DFT results

Crystal  Case  Functional  Computed VBM–CBM gap [eV]
Ge1 S2 Se2 Sn1  2D sheet, uniaxial strain of +1.2% parallel to the shortest primitive vector  HSEsol  1.13